Na3Ga2(PO4)3 [Ia-3d] (element: Na) was studied in r2SCAN meta-GGA, where its binding energy of the loosest Na atom equals 5.49 eV, its voltage for the loosest Na atom equals 5.49 V, its volume that the loosest Na atom takes up equals 0.7 Å³, its change of the cell's net moment with one Na atom removed equals 1 μB and its voltage at which the first Na leaves equals 5.49 V.